Computed values

With rVV10, we obtain for Au2CS3 (P2_1/m) a Voigt–Reuss–Hill shear modulus of 7.68 GPa, a VRH-averaged elastic modulus E of 21.25 GPa and a νH of 0.384.
With OFR2, we obtain for ordered Hf0.5Ti0.5As0.5P0.5 (P-6m2) (remark: doubtful: it includes the strain energy of another functional's geometry) a formation energy from the elements of -1.23 eV/atom.
Calculations on Li3H3I2ClBr3 (Cm) with HSE yield a calculated Eg^dir of 5.231 eV.
Calculations on quaternary Heusler CrFeCoGa (F-43m) with SCAN (remark: doubtful: the cells may be in different spin or electronic states, so their differences needn't come from the stated change) yield a DOS within ~0.2 eV of EF of 1.120 states/eV per atom, an average electron speed at the Fermi level of 2.038 10⁵ m/s, a spin polarization P close to the Fermi level of -15.54 % and a maximum atom-resolved spin moment of 2.163 μB.
With r2SCAN+D3(BJ), we obtain for Cu2Te (C2/m) a calculated Eg of 0.00 eV. When Cu2Te (hexagonal) is measured, the band gap is 1.1 eV (300 K, direct, uncertain).
Calculations on La2Sc2AlN5 (R3m) with r²SCAN yield a lowest q = 0 optical phonon frequency ν_opt (minus sign if imaginary) of -174.6 cm^-1.
With DFT-LDA, we obtain for PbSi3CGe3 (Pmm2) a lowest q = 0 optical phonon frequency ν_opt (minus sign if imaginary) of 84.89 cm^-1.
With r²SCAN, we obtain for Y2Ni2Ga (Immm) (-1.5% isotropic strain within the (001) plane) a lowest q = 0 optical phonon frequency ν_opt (minus sign if imaginary) of 124.8 cm^-1.
Calculations on Ca2SnF8 (C2/m) ([010], [001] shear strain component = +1.5%) with r2SCAN+D3(BJ) yield a calculated Eg^dir of 5.710 eV.
With GGA-PBEsol, we obtain for Ca8CdPd3 (P422) a lowest q = 0 optical phonon frequency ν_opt (minus sign if imaginary) of 25.08 cm^-1.
With HSE, we obtain for Ga2O3 (R-3) (at 6 GPa) a calculated Eg of 4.90 eV. In the lab, Ga2O3 (phase not stated) shows a band gap of 4.8 eV (native surface oxide on Ga).
Calculations on SrMg2Rh (R3m) with GGA-PBEsol yield a volume of 25.1 Å³/atom.
Calculations on BeZnTe2 (P-4m2) (uniaxial ε_[001] = +1.5%, ε⊥ = 0) with r²SCAN yield an average nearest-neighbor distance of 2.530 Å, a shortest bond length from Te to its first coordination sphere of 2.495 Å and a maximum first-shell bond length around tellurium of 2.636 Å.
Calculations on InGaNAs (P3m1) with MACE-MPA-0 (machine-learned potential) yield a compression modulus of 80 GPa.
With r²SCAN, we obtain for SrPt4O8 (R-3m) a formation energy from the elements of -0.82 eV/atom.
With N12, we obtain for Sr2MgNSb (P4/mmm) (remark: doubtful: the cell and its end members may not have kept one structure) an excess enthalpy over a mechanical mixture of Pm-3m Sr3NSb and Pm-3m Mg3NSb of 20.11 meV atom⁻¹.
Calculations on CoPt2Ni (P2/m) with EAM (force field) yield a volume of 12.8 Å³/atom.
Calculations on CaAg3Ge (P4mm) with HSE yield a calculated Eg of 0.00 eV.
Calculations on BaCuAl6 (P4/mmm) with r²SCAN yield a formation energy from the elements of -0.23 eV/atom.
Calculations on Ag3VS3Se (R3m) with r2SCAN+SOC yield a directionally averaged hole effective mass (harmonic mean) of 0.703 mₑ.
With HSE, we obtain for LiY2RuO6 (P21/c) (remark: not the ground state; doubtful: differences from other cells or methods may come from unequal k-meshes, smearings or other settings) a maximum atom-resolved spin moment of 1.830 μB.
With HSE, we obtain for YCu2Al (R-3m) a DOS within ~0.2 eV of EF of 0.298 states/eV per atom and an average electron speed at the Fermi level of 7.795 10⁵ m/s.
Calculations on YNi2Si2 (I4/mmm) (+1% biaxial strain in the (110) plane) with r2SCAN+SOC yield a calculated Eg of 0.00 eV.
Calculations on In2AlP2As (Cm) with r²SCAN yield an average distance from In to its 4 nearest neighbors of 2.569 Å.